DFT results

Within r2SCAN, the (103) face of Al16As32Ga15Sc (space group I-42m) (remark: may be polar) is found to have an E_surf of 1.05 J m⁻².

Within HSE06, K2S3Sn2 (space group P21/c) is found to have a computed minimum vertical gap between the valence and conduction bands of 2.62 eV.

Within r2SCAN, Na3VO4 (space group Pmn21) is found to have a lowest formation energy of an A_B + B_A antisite defect pair of 6.07 eV.

TmCoGe (space group Pnma) was studied in r2SCAN, where its V/N equals 17.0 Å3/atom.

Within r2SCANh, GeLiSbTe3 (space group P3m1) is found to have a ΔH_f of -0.34 eV/atom.

Within r2SCAN, NTm2 (space group R-3m) is found to have a shear elastic modulus of 43 GPa and an elastic modulus of 110 GPa.

Within r2SCAN+rVV10, CuPtY (space group Imm2) is found to have a V/N of 18.5 Å3/atom.

As measured, SnO2 (P42/mnm) has an ionisation energy of 8.6 eV and an electron affinity of 4.8 eV. Within r2SCAN, the (110) face of rutile tin(IV) oxide (space group P42/mnm) is found to have a semilocal ionization energy of 8.26 eV and an EA (semi-local DFT) of 6.49 eV.